| Crystal | Symmetry | Functional | Result |
|---|---|---|---|
| IrRh3Sr2 | R-3m | DFT (r2SCAN) | colour CIELAB (L*) 86; colour CIELAB (a*) -3; colour CIELAB (b*) 10; colour CIELAB (C*) 10 |
| CuInSe3U | Cmcm | hybrid DFT (HSE06) | calculated least direct gap 1.44 eV |
| AgBr5SbTl | C2/c | r2SCAN+rVV10 | energy above hull 58 meV/atom; cohesive energy 2.60 eV/atom; density 5.34 g/cm³; formation energy with spin-orbit coupling -0.607 eV/atom |
| Ba4In3Si | Pmm2 | DFT (r2SCAN) | electrons per atom (filled shells, Si 3p) 3.7; band centre from the Fermi level (filled shells, Si 3p) -1.40 eV |
| Ag2Ca3Rh | Cmmm | DFT (r2SCAN) | absorption of a small sphere in water (400 to 700 nm) 40 μm²/μm³; absorption of a small sphere in water (700 to 1350 nm) 4.5 μm²/μm³ |
| GaMg2 | Cmcm | DFT (r2SCAN) | field gradient Vzz (Ga) 4.53 ×10²¹ V/m²; field gradient's asymmetry (Ga) 0.08; quadrupole coupling size (Ga) 18.7 MHz; highest NQR line (Ga) 9.38 MHz |
| Cu2Sn2Th | P4/nmm | DFT (r2SCAN) | plasma frequency 3.05 eV; rms Fermi velocity 5.87 ×10⁵ m/s; resistivity times mean free path 34.4 ×10⁻¹⁶ Ω m²; lowest plasma frequency 1.66 eV; highest plasma frequency 3.54 eV; resistivity times mean free path along best axis 26.6 ×10⁻¹⁶ Ω m² |
| Cl4Ti | P21/c | r2SCAN+rVV10 | bulk modulus 8 GPa |
| Ta2ReBe2 | P4/mbm | DFT (r2SCAN) | states at Fermi level with spin-orbit coupling 0.29 per eV per atom |
| BrCeH2S2 | P21/m | DFT (r2SCAN) | volume 20.2 Å³ per atom |
| Au2BaMgSi2 | P-3m1 | DFT (r2SCAN) | nearest neighbours (Au–Si) 2.53 Å; nearest neighbours (Mg–Au) 2.86 Å; nearest neighbours (Ba–Si) 3.44 Å |
| BiLaO7Ru2 | Imma | DFT (r2SCAN) | magnetic moment 0.00 μB per atom |
| Ag2Cl8RbV | P-1 | r2SCAN+rVV10 | calculated least direct gap 0.26 eV |
| LaPaRb2Te4 | P2/m | r2SCAN+rVV10 | states at the Fermi level per eV per atom of its element (La 5d) 0.31; states at the Fermi level per eV per atom of its element (La 4f) 0.045; states at the Fermi level per eV per atom of its element (Pa 6d) 0.47; states at the Fermi level per eV per atom of its element (Pa 5f) 1.11; states at the Fermi level per eV per atom of its element (Te 5s) 0.002; states at the Fermi level per eV per atom of its element (Te 5p) 0.037 |
| Rb2Pt(CO3)2 | C2/m | DFT (r2SCAN) | hole mass (along b) 1.1 m_e |
| ScIrGe | Pnma | DFT (r2SCAN) | bulk modulus 166 GPa |